{"compound": "Zr₂MoGe₂", "space_group": "P4/mbm, No. 127", "method": "PET-OMat-S (machine-learned potential)", "elastic constant C44 [GPa]": 108.9, "highest zone-centre vibration of the computed cell [cm⁻¹]": 285.2, "Poisson's ratio (Hill average)": 0.241, "longitudinal speed of sound in a polycrystal [km/s]": 5.875, "transverse speed of sound in a polycrystal [km/s]": 3.432, "elastic Debye temperature [K]": 432.1}
{"compound": "(101̄1) hexagonal lanthanum oxide surface", "system": "8.9 Å film", "method": "r²SCAN+D3(BJ)-ATM+SOC", "electron affinity [eV]": 0.71, "expt.": "La2O3 (P-3m1): electron affinity = 1.9 eV"}
{"compound": "Sc₂NbSi₂", "space_group": "P4/mbm, No. 127", "system": "hafnium dopant on a scandium site, 1 in 12", "method": "TM", "density of states within about 0.4 eV of the Fermi level [states/eV per atom]": 0.779}
{"compound": "(112̄0) iron surface", "space_group": "P6/mmm, No. 191", "system": "5.7 Å film", "method": "r²SCAN", "remark": "doubtful", "surface energy [J/m²]": 2.34, "expt.": "Fe (phase not stated): mean surface energy = 2 J/m² (solid, at elevated temperature)"}
{"compound": "Ca₂SiTe₂Se₂", "space_group": "Cmmm, No. 65", "method": "HSE06", "remark": "doubtful: it includes the strain energy of another functional's geometry", "energy of mixing from Ca2SiSe4 and Ca2SiTe4 in the Cmmm structure [meV/atom]": 68.73}
{"compound": "Sc₄Sb₄Se₃S", "space_group": "I4mm, No. 107", "method": "r²SCAN", "volume [Å³ per atom]": 22.8}
{"compound": "strontium stannate", "space_group": "Imma, No. 74", "method": "HSEsol", "computed widest gap near the Fermi level [eV]": 3.384, "computed gap between filled and empty levels [eV]": 3.384, "expt.": "SrSnO3 (orthorhombic perovskite, Pnma): band gap = 4.27 eV (indirect)"}
{"compound": "NbSeO5", "space_group": "P1", "system": "neutral O vacancy (site 10 of 10), 28-atom cell", "method": "DD-RSH-CAM", "computed widest gap near the Fermi level [eV]": 5.367, "computed gap between filled and empty levels [eV]": 5.367}
{"compound": "Ag₆SnSb", "space_group": "P4/mmm, No. 123", "system": "lead dopant on a tin site, 1 in 4", "method": "r²SCAN", "remark": "doubtful", "density of states within about 0.4 eV of the Fermi level [states/eV per atom]": 0.262}
{"compound": "Fe₃PtNi₈", "space_group": "P2/m, No. 10", "system": "neutral nickel vacancy (site 1 of 5), 24-atom cell", "method": "r²SCAN", "density of states within about 0.4 eV of the Fermi level [states/eV per atom]": 0.569, "spin polarisation near the Fermi level [%]": -50.78, "net spin moment of the cell [μB]": 30.74, "largest spin moment on one atom [μB]": 3.303}
{"compound": "Y2Ga2I5Cl3", "space_group": "P1", "method": "rVV10", "remark": "doubtful", "mean electron mass [electron masses]": 1.20}
{"compound": "Zr₂TiZn₃", "system": "film, in (101) orientation,, about 12 Å thick ({310} on the underlying cubic axes), with Cd for the outermost Zn", "method": "PBEsol", "remark": "doubtful: the cells may be in different spin or electronic states, so their differences needn't come from the stated change", "density of states within about 0.2 eV of the Fermi level [states/eV per atom]": 0.772}